Simulation summary

BH3* → BH2* + H* on Rh(111) already carrying 11.9 × 10¹⁴ F adatoms/cm² (slab cell with a surface area of 1.01 nm²) was studied in r²SCAN+rVV10//rev-vdW-DF2 (remark: the same calculation in rev-vdW-DF2 missed its lab check on clean surfaces' barriers; the slab's lower magnetic state isn't used), where its energy barrier for the surface reaction from the adsorbed initial state equals 0.40 eV, its reverse barrier referenced to the products adsorbed separately equals 0.17 eV and its ΔETS relative to the clean surface (gas-phase reference for both) equals 1.91 eV.

the reaction Cu(dmap)2* → Cu(dmap)* + dmap* on Al-terminated θ-CuAl2(001) precovered with 21.9 Cu per nm² (1.83 nm² cell, dmap: 1-dimethylamino-2-propoxide) was studied in r²SCAN+rVV10//rev-vdW-DF2 (remark: the same calculation in rev-vdW-DF2 missed its lab check on clean surfaces' barriers; the surface itself rearranges; a bond is so stretched that an adsorbate may be little more than its pieces; the layer has a lower arrangement that the search missed; the saddle has no imaginary mode on a rigid slab; the layer rearranges into a lower form than its reference; the layer is metastable), where its energy barrier for the surface reaction from the adsorbed initial state equals 0.23 eV.

the decomposition of SiCl2CH3* into SiClCH3* and Cl* over the Mo/Si-terminated (110) facet of MoSi2 in its tetragonal phase was studied in r²SCAN+rVV10//rev-vdW-DF2 (remark: the same calculation in rev-vdW-DF2 missed its lab check), where its energy barrier for the surface reaction from the adsorbed initial state equals 0.06 eV.

the reaction CO* → C* + O* on Co/Si-terminated CoSi(100) precovered with 3.4 CO per nm² (1.17 nm² cell) was studied in r²SCAN+rVV10//rev-vdW-DF2 (remark: the same calculation in rev-vdW-DF2 missed its lab check on clean surfaces' barriers; the energy of spin polarization is rev-vdW-DF2's; the slab's lower magnetic state isn't used), where its energy barrier for the surface reaction from the adsorbed initial state equals 2.77 eV, its energy of the activated complex relative to the reactant in the gas phase equals 0.48 eV and its ΔETS relative to the clean surface (gas-phase reference for both) equals -0.09 eV.

Within optB88-vdW//rev-vdW-DF2, (CH3)3CNH2* → CH3C(CH2)(CH3)NH2* + H* on Ru(0001) at a DMPD precoverage of 1.3 nm⁻² (1.59 nm² cell, dmpd: 2,4-dimethylpentadienyl) (remark: the same calculation in rev-vdW-DF2 missed its lab check on clean surfaces' barriers) is found to have an energy barrier for the surface reaction from the adsorbed initial state of 0.82 eV.

Within rev-vdW-DF2, the elementary step *BOC(CH3)(CHC(CH3)(O)) → *acac + *B over Ir(100) (acac: acetylacetonate) (remark: this method missed its lab check; the barrier may be too low, as DFT didn't follow the whole path) is found to have an energy barrier for the surface reaction from the adsorbed initial state of 1.23 eV.

Within rev-vdW-DF2, N2O(ads) → NO(ads) + N(ads) on Mo(110) at a (CH3)3CN precoverage of 2.9 nm⁻² (slab cell with a surface area of 1.75 nm²) (remark: this method missed its lab check on clean surfaces' barriers; an adsorbed state may be short-lived; it may split as it lands) is found to have an energy barrier for the surface reaction from the adsorbed initial state of 0.02 eV.

Within r²SCAN+rVV10//rev-vdW-DF2, CHC(CH)O* dissociation into CHCO* and CH* on the Al/Ru-terminated RuAl(110) surface (remark: the same calculation in rev-vdW-DF2 missed its lab check; the slab's lower magnetic state isn't used) is found to have an energy barrier for the surface reaction from the adsorbed initial state of 0.47 eV.

Within r²SCAN+rVV10//rev-vdW-DF2, the reaction CoCp(CO)2* → Co(cyclo[CCHCHCHCH])(CO)2* + H* on Si-terminated CoSi2(111) precovered with 2.7 N(CH3)2 per nm² (slab cell with a surface area of 1.49 nm²) (remark: the same calculation in rev-vdW-DF2 missed its lab check on clean surfaces' barriers) is found to have an energy barrier for the surface reaction from the adsorbed initial state of 1.24 eV, an energy of the activated complex relative to the reactant in the gas phase of -0.22 eV and a ΔETS relative to the clean surface (gas-phase reference for both) of 0.76 eV.

Within optB88-vdW//rev-vdW-DF2, the reaction Sc(Me-amd)Cp2* → Sc(CH3NC(CH3)NCH2)Cp2* + H* on Al/Sc-terminated Al3Sc(111) precovered with 6.9 CH3 per nm² (2.03 nm² cell, Me-amd: N,N'-dimethylacetamidinate) (remark: the same calculation in rev-vdW-DF2 missed its lab check on clean surfaces' barriers) is found to have an energy barrier for the surface reaction from the adsorbed initial state of 1.78 eV and an energy of the activated complex relative to the reactant in the gas phase of 0.84 eV.

Within optB88-vdW//rev-vdW-DF2, the reaction NiCp2* → Ni(Cp)* + (Cp)* on Al-terminated Ni2Al3(10-11) (remark: the same calculation in rev-vdW-DF2 missed its lab check; DFT didn't follow the whole path; the saddle is mainly another motion than the bond's breaking) is found to have an energy barrier for the surface reaction from the adsorbed initial state of 1.05 eV and an energy of the activated complex relative to the reactant in the gas phase of -0.90 eV.

Within RPBE//rev-vdW-DF2, the rearrangement of Hf(NH)Br* into Hf(HBr)N* on the Hf/N termination of HfN(100) (remark: the path's real top is probably higher; only an estimate, as no saddle converged) is found to have an energy barrier for the surface reaction from the adsorbed initial state of 3.15 eV.

Within optB88-vdW//rev-vdW-DF2, the reaction CH2C(C)CH2* → CH2CC* + CH2* on Al-terminated NiAl(100) (remark: the same calculation in rev-vdW-DF2 missed its lab check) is found to have an energy barrier for the surface reaction from the adsorbed initial state of 1.80 eV.

Within rev-vdW-DF2, the reaction RuCl2(CO)3* → RuCl2(CO)2* + CO* on Ru/Si-terminated CsCl-type RuSi(110) precovered with 4.1 I per nm² (slab cell with a surface area of 0.97 nm²) (remark: this method missed its lab check on clean surfaces' barriers) is found to have an energy barrier for the surface reaction from the adsorbed initial state of 1.48 eV and an energy of the activated complex relative to the reactant in the gas phase of -0.29 eV.

the reaction Ni(dmap)2* → Ni(dmap)* + dmap* on Ni/Si-terminated NiSi(111) precovered with 2.6 Si per nm² (1.54 nm² cell, dmap: 1-dimethylamino-2-propoxide) was studied in r²SCAN+rVV10//rev-vdW-DF2 (remark: the same calculation in rev-vdW-DF2 missed its lab check on clean surfaces' barriers; the path may rise further; only an estimate, as no saddle converged), where its energy barrier for the surface reaction from the adsorbed initial state equals 0.11 eV and its energy of the activated complex relative to the reactant in the gas phase equals -1.94 eV.

Within r²SCAN+rVV10//rev-vdW-DF2, the dissociation of adsorbed IrCl3 into adsorbed IrCl2 and adsorbed Cl on the Si-terminated (011) surface of IrSi (b < a < c setting) precovered with 19.1 Ir per nm² (slab cell with a surface area of 1.57 nm²) (remark: the same calculation in rev-vdW-DF2 missed its lab check on clean surfaces' barriers; the surface itself rearranges; an adsorbed state may be short-lived; it may split as it lands) is found to have an energy barrier for the surface reaction from the adsorbed initial state of 0.03 eV.